r2SCAN gives CaIn10O16 in R3m a κ_L along a at 300 K (BTE, r2SCAN) of 5.86 W/mK, a κ_L along b at 300 K (r2SCAN, phonon BTE) of 5.86 W/mK, a lattice thermal conductivity along [001] at 300 K obtained by solving the BTE with r2SCAN force constants of 5.32 W/mK, a phonon mean free path at 50% cumulative lattice thermal conductivity at 300 K (BTE, r2SCAN) of 55.2 nm, an isotopically pure average lattice thermal conductivity at 300 K (r2SCAN, BTE) of 5.68 W/mK and a four-phonon contribution to the total scattering rate of heat-carrying phonons at 300 K (BTE, r2SCAN) of 4.9 %. r2SCAN gives BaSF in C2/m, #12 a κ_L along a at 300 K (BTE, r2SCAN) of 3.07 W/mK, a κ_L along b at 300 K (r2SCAN, phonon BTE) of 3.16 W/mK, a lattice thermal conductivity along [001] at 300 K obtained by solving the BTE with r2SCAN force constants of 2.37 W/mK, a phonon mean free path at 50% cumulative lattice thermal conductivity at 300 K (BTE, r2SCAN) of 15.7 nm, an isotopically pure average lattice thermal conductivity at 300 K (r2SCAN, BTE) of 2.82 W/mK and a four-phonon contribution to the total scattering rate of heat-carrying phonons at 300 K (BTE, r2SCAN) of 8.2 %. r2SCAN gives Tb2SeS2 in Immm a κ_L along a at 300 K (BTE, r2SCAN) of 7.49 W/mK, a κ_L along b at 300 K (r2SCAN, phonon BTE) of 7.01 W/mK, a lattice thermal conductivity along [001] at 300 K obtained by solving the BTE with r2SCAN force constants of 4.05 W/mK, a phonon mean free path at 50% cumulative lattice thermal conductivity at 300 K (BTE, r2SCAN) of 70.3 nm, an isotopically pure average lattice thermal conductivity at 300 K (r2SCAN, BTE) of 6.23 W/mK and a four-phonon contribution to the total scattering rate of heat-carrying phonons at 300 K (BTE, r2SCAN) of 11.9 %. r2SCAN predicts that beta-strontium orthosilicate in P2₁/c, #14 has a κ_L along a at 300 K (BTE, r2SCAN) of 1.65 W/mK, a κ_L along b at 300 K (r2SCAN, phonon BTE) of 2.36 W/mK, a lattice thermal conductivity along [001] at 300 K obtained by solving the BTE with r2SCAN force constants of 1.61 W/mK, a phonon mean free path at 50% cumulative lattice thermal conductivity at 300 K (BTE, r2SCAN) of 15.5 nm, an isotopically pure average lattice thermal conductivity at 300 K (r2SCAN, BTE) of 1.86 W/mK and a four-phonon contribution to the total scattering rate of heat-carrying phonons at 300 K (BTE, r2SCAN) of 11.3 %. r2SCAN gives MnLi₃O₃ in P4₂/mnm, #136 (remark: without scattering by spins) a κ_L along a at 300 K (BTE, r2SCAN) of 4.73 W/mK, a κ_L along b at 300 K (r2SCAN, phonon BTE) of 4.73 W/mK, a lattice thermal conductivity along [001] at 300 K obtained by solving the BTE with r2SCAN force constants of 3.81 W/mK, an isotopically pure average lattice thermal conductivity at 300 K (r2SCAN, BTE) of 4.45 W/mK and a lattice contribution to the thermal conductivity at 300 K, maximized over direction (Boltzmann equation, r2SCAN functional) of 4.73 W/mK. r2SCAN gives In₂BaSb₄ in Pnma, #62 a κ_L along a at 300 K (BTE, r2SCAN) of 0.69 W/mK, a κ_L along b at 300 K (r2SCAN, phonon BTE) of 1.32 W/mK, a lattice thermal conductivity along [001] at 300 K obtained by solving the BTE with r2SCAN force constants of 0.44 W/mK, a phonon mean free path at 50% cumulative lattice thermal conductivity at 300 K (BTE, r2SCAN) of 16.1 nm, an isotopically pure average lattice thermal conductivity at 300 K (r2SCAN, BTE) of 0.82 W/mK and a four-phonon contribution to the total scattering rate of heat-carrying phonons at 300 K (BTE, r2SCAN) of 11.8 %. In the lab, it shows a thermal conductivity of 1.7 W/(m K) (298 K, total, ingot sample, p-type) and a thermal conductivity of 1.7 W/(m K) (polycrystal, 298 K, ingot sample, total, approximate). r2SCAN+rVV10 predicts that MgLi₂SiS₄ in Pmn2₁, #31 has a κ_L along a at 300 K (BTE, r2SCAN) of 11.62 W/mK, a κ_L along b at 300 K (r2SCAN, phonon BTE) of 6.34 W/mK, a lattice thermal conductivity along [001] at 300 K obtained by solving the BTE with r2SCAN force constants of 11.74 W/mK, a phonon mean free path at 50% cumulative lattice thermal conductivity at 300 K (BTE, r2SCAN) of 89.1 nm, an isotopically pure average lattice thermal conductivity at 300 K (r2SCAN, BTE) of 10.08 W/mK and a four-phonon contribution to the total scattering rate of heat-carrying phonons at 300 K (BTE, r2SCAN) of 11.0 %. r2SCAN+rVV10 gives Er3ScS6 in P21/m a κ_L along a at 300 K (BTE, r2SCAN) of 2.94 W/mK, a κ_L along b at 300 K (r2SCAN, phonon BTE) of 4.79 W/mK, a lattice thermal conductivity along [001] at 300 K obtained by solving the BTE with r2SCAN force constants of 2.77 W/mK, a phonon mean free path at 50% cumulative lattice thermal conductivity at 300 K (BTE, r2SCAN) of 42.3 nm, an isotopically pure average lattice thermal conductivity at 300 K (r2SCAN, BTE) of 3.51 W/mK and a four-phonon contribution to the total scattering rate of heat-carrying phonons at 300 K (BTE, r2SCAN) of 4.5 %. r2SCAN gives La₄O₄SeS₂ in Amm2, #38 a κ_L along a at 300 K (BTE, r2SCAN) of 6.95 W/mK, a κ_L along b at 300 K (r2SCAN, phonon BTE) of 8.03 W/mK, a lattice thermal conductivity along [001] at 300 K obtained by solving the BTE with r2SCAN force constants of 3.87 W/mK, a phonon mean free path at 50% cumulative lattice thermal conductivity at 300 K (BTE, r2SCAN) of 35.0 nm, an isotopically pure average lattice thermal conductivity at 300 K (r2SCAN, BTE) of 6.33 W/mK and a four-phonon contribution to the total scattering rate of heat-carrying phonons at 300 K (BTE, r2SCAN) of 5.0 %. r2SCAN gives Ra₂Ge in Fm-3m, #225 (remark: without scattering by electrons; metallic, and in good metals electrons carry most of the heat; the lattice part leaves out scattering by electrons, so may be too high) a κ_L along a at 300 K (BTE, r2SCAN) of 2.21 W/mK, a κ_L along b at 300 K (r2SCAN, phonon BTE) of 2.21 W/mK, a lattice thermal conductivity along [001] at 300 K obtained by solving the BTE with r2SCAN force constants of 2.21 W/mK, an isotopically pure average lattice thermal conductivity at 300 K (r2SCAN, BTE) of 2.21 W/mK and a lattice contribution to the thermal conductivity at 300 K, maximized over direction (Boltzmann equation, r2SCAN functional) of 2.21 W/mK. r2SCAN predicts that Be₂MgS₃ in Cc, #9 has a κ_L along a at 300 K (BTE, r2SCAN) of 22.16 W/mK, a κ_L along b at 300 K (r2SCAN, phonon BTE) of 22.03 W/mK, a lattice thermal conductivity along [001] at 300 K obtained by solving the BTE with r2SCAN force constants of 22.64 W/mK, a phonon mean free path at 50% cumulative lattice thermal conductivity at 300 K (BTE, r2SCAN) of 121.6 nm, an isotopically pure average lattice thermal conductivity at 300 K (r2SCAN, BTE) of 22.86 W/mK and a four-phonon contribution to the total scattering rate of heat-carrying phonons at 300 K (BTE, r2SCAN) of 4.2 %. r2SCAN gives WCdN₂ in P6₃/mmc, #194 (remark: without scattering by electrons; metallic, and in good metals electrons carry most of the heat; the lattice part leaves out scattering by electrons, so may be too high) a κ_L along a at 300 K (BTE, r2SCAN) of 63.39 W/mK, a κ_L along b at 300 K (r2SCAN, phonon BTE) of 63.39 W/mK, a lattice thermal conductivity along [001] at 300 K obtained by solving the BTE with r2SCAN force constants of 22.72 W/mK, an isotopically pure average lattice thermal conductivity at 300 K (r2SCAN, BTE) of 54.15 W/mK and a lattice contribution to the thermal conductivity at 300 K, maximized over direction (Boltzmann equation, r2SCAN functional) of 63.39 W/mK. r2SCAN predicts that Mg2Ge2As3P in C2 has a κ_L along a at 300 K (BTE, r2SCAN) of 15.18 W/mK, a κ_L along b at 300 K (r2SCAN, phonon BTE) of 13.88 W/mK, a lattice thermal conductivity along [001] at 300 K obtained by solving the BTE with r2SCAN force constants of 13.56 W/mK, a phonon mean free path at 50% cumulative lattice thermal conductivity at 300 K (BTE, r2SCAN) of 175.1 nm, an isotopically pure average lattice thermal conductivity at 300 K (r2SCAN, BTE) of 14.56 W/mK and a four-phonon contribution to the total scattering rate of heat-carrying phonons at 300 K (BTE, r2SCAN) of 7.6 %. r2SCAN predicts that Cu₂YTe₃ in C2/m, #12 (remark: without scattering by electrons) has a κ_L along a at 300 K (BTE, r2SCAN) of 1.19 W/mK, a κ_L along b at 300 K (r2SCAN, phonon BTE) of 2.01 W/mK, a lattice thermal conductivity along [001] at 300 K obtained by solving the BTE with r2SCAN force constants of 0.81 W/mK, an isotopically pure average lattice thermal conductivity at 300 K (r2SCAN, BTE) of 1.36 W/mK and a lattice contribution to the thermal conductivity at 300 K, maximized over direction (Boltzmann equation, r2SCAN functional) of 2.01 W/mK. r2SCAN gives Tm3CrO6 in R-3 (remark: without scattering by spins) a κ_L along a at 300 K (BTE, r2SCAN) of 15.22 W/mK, a κ_L along b at 300 K (r2SCAN, phonon BTE) of 15.22 W/mK, a lattice thermal conductivity along [001] at 300 K obtained by solving the BTE with r2SCAN force constants of 12.61 W/mK, an isotopically pure average lattice thermal conductivity at 300 K (r2SCAN, BTE) of 14.35 W/mK and a lattice contribution to the thermal conductivity at 300 K, maximized over direction (Boltzmann equation, r2SCAN functional) of 15.22 W/mK. r2SCAN gives Sn₉TiO₂₀ in C2/m, #12 a κ_L along a at 300 K (BTE, r2SCAN) of 26.13 W/mK, a κ_L along b at 300 K (r2SCAN, phonon BTE) of 23.40 W/mK, a lattice thermal conductivity along [001] at 300 K obtained by solving the BTE with r2SCAN force constants of 21.70 W/mK, a phonon mean free path at 50% cumulative lattice thermal conductivity at 300 K (BTE, r2SCAN) of 73.7 nm, an isotopically pure average lattice thermal conductivity at 300 K (r2SCAN, BTE) of 24.54 W/mK and a four-phonon contribution to the total scattering rate of heat-carrying phonons at 300 K (BTE, r2SCAN) of 3.6 %. r2SCAN predicts that Sr₃BO₃As in P6₃/mmc, #194 has a κ_L along a at 300 K (BTE, r2SCAN) of 2.96 W/mK, a κ_L along b at 300 K (r2SCAN, phonon BTE) of 2.96 W/mK, a lattice thermal conductivity along [001] at 300 K obtained by solving the BTE with r2SCAN force constants of 2.56 W/mK, a phonon mean free path at 50% cumulative lattice thermal conductivity at 300 K (BTE, r2SCAN) of 21.8 nm, an isotopically pure average lattice thermal conductivity at 300 K (r2SCAN, BTE) of 2.90 W/mK and a four-phonon contribution to the total scattering rate of heat-carrying phonons at 300 K (BTE, r2SCAN) of 7.8 %. r2SCAN gives rubidium metaphosphate in P2₁/c, #14 a κ_L along a at 300 K (BTE, r2SCAN) of 1.07 W/mK, a κ_L along b at 300 K (r2SCAN, phonon BTE) of 4.03 W/mK, a lattice thermal conductivity along [001] at 300 K obtained by solving the BTE with r2SCAN force constants of 1.12 W/mK, a phonon mean free path at 50% cumulative lattice thermal conductivity at 300 K (BTE, r2SCAN) of 5.8 nm, an isotopically pure average lattice thermal conductivity at 300 K (r2SCAN, BTE) of 2.13 W/mK and a four-phonon contribution to the total scattering rate of heat-carrying phonons at 300 K (BTE, r2SCAN) of 20.0 %. r2SCAN predicts that Ca(N3)2 in Fddd has a κ_L along a at 300 K (BTE, r2SCAN) of 2.69 W/mK, a κ_L along b at 300 K (r2SCAN, phonon BTE) of 2.82 W/mK, a lattice thermal conductivity along [001] at 300 K obtained by solving the BTE with r2SCAN force constants of 1.72 W/mK, a phonon mean free path at 50% cumulative lattice thermal conductivity at 300 K (BTE, r2SCAN) of 5.5 nm, an isotopically pure average lattice thermal conductivity at 300 K (r2SCAN, BTE) of 2.41 W/mK and a four-phonon contribution to the total scattering rate of heat-carrying phonons at 300 K (BTE, r2SCAN) of 34.0 %. r2SCAN predicts that stannite InZn₂CuS₄ has a κ_L along a at 300 K (BTE, r2SCAN) of 13.61 W/mK, a κ_L along b at 300 K (r2SCAN, phonon BTE) of 13.61 W/mK, a lattice thermal conductivity along [001] at 300 K obtained by solving the BTE with r2SCAN force constants of 13.44 W/mK, a phonon mean free path at 50% cumulative lattice thermal conductivity at 300 K (BTE, r2SCAN) of 233.9 nm, an isotopically pure average lattice thermal conductivity at 300 K (r2SCAN, BTE) of 13.74 W/mK and a 4ph share of heat-carrying phonon scattering at T = 300 K in r2SCAN of 17.2 %. r2SCAN+rVV10 gives paraelectric tin thiohypodiphosphate a κ_L along a at 300 K (BTE, r2SCAN) of 0.60 W/mK, a κ_L along b at 300 K (r2SCAN, phonon BTE) of 0.44 W/mK, a lattice thermal conductivity along [001] at 300 K obtained by solving the BTE with r2SCAN force constants of 0.52 W/mK, a phonon mean free path at 50% cumulative lattice thermal conductivity at 300 K (BTE, r2SCAN) of 7.5 nm, an isotopically pure average lattice thermal conductivity at 300 K (r2SCAN, BTE) of 0.50 W/mK and a four-phonon contribution to the total scattering rate of heat-carrying phonons at 300 K (BTE, r2SCAN) of 24.4 %. As measured, Sn2P2S6 (Pc) has a thermal conductivity of 0.5 W/(m K) (single crystal, 298 K, component along Cartesian axis 1). r2SCAN+rVV10 gives B20 RuGe in P2₁3, #198 a κ_L along a at 300 K (BTE, r2SCAN) of 9.19 W/mK, a κ_L along b at 300 K (r2SCAN, phonon BTE) of 9.19 W/mK, a lattice thermal conductivity along [001] at 300 K obtained by solving the BTE with r2SCAN force constants of 9.19 W/mK, a phonon mean free path at 50% cumulative lattice thermal conductivity at 300 K (BTE, r2SCAN) of 33.2 nm, an isotopically pure average lattice thermal conductivity at 300 K (r2SCAN, BTE) of 9.60 W/mK and a four-phonon contribution to the total scattering rate of heat-carrying phonons at 300 K (BTE, r2SCAN) of 4.4 %. r2SCAN gives In₃CuSb₂Te₂ in P-4m2, #115 (remark: without scattering by electrons) a κ_L along a at 300 K (BTE, r2SCAN) of 7.39 W/mK, a κ_L along b at 300 K (r2SCAN, phonon BTE) of 7.39 W/mK, a lattice thermal conductivity along [001] at 300 K obtained by solving the BTE with r2SCAN force constants of 5.59 W/mK, an isotopically pure average lattice thermal conductivity at 300 K (r2SCAN, BTE) of 6.84 W/mK and a lattice contribution to the thermal conductivity at 300 K, maximized over direction (Boltzmann equation, r2SCAN functional) of 7.39 W/mK. r2SCAN gives WMg₃N₄ in Pmn2₁, #31 a κ_L along a at 300 K (BTE, r2SCAN) of 38.73 W/mK, a κ_L along b at 300 K (r2SCAN, phonon BTE) of 31.51 W/mK, a lattice thermal conductivity along [001] at 300 K obtained by solving the BTE with r2SCAN force constants of 41.66 W/mK, a phonon mean free path at 50% cumulative lattice thermal conductivity at 300 K (BTE, r2SCAN) of 205.5 nm, an isotopically pure average lattice thermal conductivity at 300 K (r2SCAN, BTE) of 38.70 W/mK and a four-phonon contribution to the total scattering rate of heat-carrying phonons at 300 K (BTE, r2SCAN) of 2.3 %.